{"formula": "wolfram", "sg": "Im-3m", "case": "ordered substitutional alloy with Os occupying 1/16 of the W sites, uncharged W15Os ordered cell, symmetry Pm-3m", "xc": "r²SCAN", "remark": "good to about 1 Å³", "volume change per Os atom (from the pure host) [Å³]": -1.7}